crystal  symmetry  method  remark  bulk modulus [GPa]  measured
monoclinic Pb$_{2}$SnGe$_{8}$Si$_{3}$  Cm  PET-OMat-S (machine-learned potential)  -  50  -
antiferrodistortive TiSrO$_{3}$  -  GGA-PBEsol  -  182  TiSrO3 (cubic perovskite, Pm-3m): bulk modulus = 173.3 GPa
rhombohedral HgMgSi$_{2}$S$_{6}$  R3  MACE-MPA-0 (machine-learned potential)  -  67  -
trigonal SnGe$_{2}$S$_{3}$Se$_{3}$  P31m  PBE+D3(BJ)  -  38  -
monoclinic Pt$_{2}$ZnNi$_{3}$  C2/m  PET-OMat-S (machine-learned potential)  -  198  -
monoclinic In3GaAlSb5  Pm, No. 6  PET-OMAD-S (machine-learned potential)  -  46  -
FeMoSi2  P21  MACE-MPA-0 (machine-learned potential)  -  172  -
monoclinic ordered Cd$_{0.25}$Zn$_{0.75}$O  Cm  GGA-PBEsol  -  130  -
tetragonal NbTi$_{3}$N$_{4}$  P4/mmm  MACE-MPA-0 (machine-learned potential)  -  263  -
orthorhombic Al$_{2}$B$_{2}$Sb$_{3}$P  Fmm2  MACE-MPA-0 (machine-learned potential)  -  77  -
orthorhombic MoTiSi$_{2}$  Pmn2$_{1}$  PET-MAD-S 1.6 (machine-learned potential)  doubtful: it relaxed to a cell whose proportions differ from the given one's by over 8%  175  -
orthorhombic ordered Sn$_{0.75}$Si$_{0.25}$O$_{2}$  Immm  rigid-ion Morse (force field)  -  226  -
β-MgCl$_{2}$  P$\bar{3}$m1  PBE+D3(BJ)  -  22  -
InAlPAs  P3m1  SevenNet-0 (machine-learned potential)  -  65  -
orthorhombic TiGeO$_{4}$  Cmmm  MACE-MPA-0 (machine-learned potential)  -  189  -
HfMoCN  P3m1  DFT-LDA  -  319  -
SnSiGe2  P-4m2  r2SCAN meta-GGA  -  68  -
monoclinic Al$_{2}$InSc$_{2}$N$_{5}$  C2/m  PET-OMAD-S (machine-learned potential)  -  204  -
rhombohedral NbCu$_{3}$Se$_{3}$S  R3m  GGA-PBE  -  36  -
orthorhombic In$_{3}$AlPAs$_{3}$  Amm2  SevenNet-l3i5 (machine-learned potential)  -  56  -
orthorhombic SnNiCu$_{2}$  Cmcm  MACE-MPA-0 (machine-learned potential)  -  123  -
Al4In4Sb7As  Fmm2  PET-OMAD-S (machine-learned potential)  -  47  -
monoclinic Nb$_{3}$Ta$_{2}$HfN$_{6}$  Cm  SevenNet-0 (machine-learned potential)  -  306  -
cubic ordered Si$_{0.5}$Sn$_{0.5}$  Fm$\bar{3}$m  GFN1-xTB (tight binding)  -  98  -